Crystal & Space group & Case & Functional & Result \\
\hline
V4N2PAs & P-6m2 & - & r2SCAN meta-GGA & formation energy -0.92 eV per atom \\
Sc3Te4 & C2/m & (001) surface, 12.6 Å film & r2SCAN meta-GGA & work function 4.63 eV \\
In4Ga2P3Sb3 & P1 & neutral indium vacancy (site 4 of 4), 36-atom simulation cell & SOGGA & density of states within about 0.4 eV of the Fermi level 0.239 states/eV per atom \\
ferroelectric LiNbO3 & - & platinum on the lithium site, substitution level 1/14 & DFT (PBEsol) & net spin moment of the cell 1 μB; largest spin moment on one atom 0.643 μB \\